Simulation summary

| Crystal | Space group | Theory | Total magnetic moment per atom [Bohr magnetons per atom] |
|---|---|---|---|
| LuNaKF5 | C2/m, monoclinic | r2SCAN+rVV10 | 0.0 |
| PbRh2Lu2 | Cmmm, orthorhombic | PBEsol | 0.0 |